Calculated properties

(101̄0) TiTaAl surface (No. 194), 11.8 Å thick layer by SCAN+rVV10 -> mean density of states in a window of roughly ±0.2 eV centred on E_F 0.694 states/eV per atom